DFT results

Crystal & Space group & System & Theory & Remark & Result \\
\hline
(11$\bar{2}$0)-oriented hexagonal AgCo$_3$ surface & P$\bar{6}$m2 & 7.7-Å-thick slab & r²SCAN & - & density of states within about 0.2 eV of the Fermi level 0.697 states/eV per atom; spin polarisation near the Fermi level -54.68 %; largest spin moment on one atom 2.105 μB \\
(11$\bar{2}$0)-oriented rhombohedral Al$_3$PtRu$_4$Ti$_2$ surface & R3m & 6.4-Å-thick slab & vdW-DF2 & - & density of states within about 0.2 eV of the Fermi level 0.678 states/eV per atom \\
RhPt8Pd2 & C2/m & (100) surface, 6.8 Å film & GGA-PBEsol & - & density of states within about 0.2 eV of the Fermi level 1.725 states/eV per atom \\
NiHfAs2 & - & (001) film, about 13 Å thick (on the ordered crystal's own axes) & r²SCAN & - & density of states within about 0.2 eV of the Fermi level 0.523 states/eV per atom \\
tetragonal AuRhZr & I4mm & - & r²SCAN & - & density of states within about 0.2 eV of the Fermi level 0.591 states/eV per atom; mean Fermi velocity 3.037 10⁵ m/s \\
(110)-oriented tetragonal HfN$_4$Zr$_3$ surface & P4/mmm & 9.1-Å-thick slab & r2SCAN+SOC & - & density of states within about 0.2 eV of the Fermi level 0.417 states/eV per atom \\
(100)-oriented tetragonal Ge$_3$NiSr surface & I4mm & 6.5-Å-thick slab & r²SCAN & doubtful & density of states within about 0.2 eV of the Fermi level 0.458 states/eV per atom \\
tetragonal Co$_4$Ni$_5$ & I4/mmm & - & SOGGA & - & density of states within about 0.2 eV of the Fermi level 1.039 states/eV per atom; spin polarisation near the Fermi level -69.55 %; largest spin moment on one atom 1.665 μB \\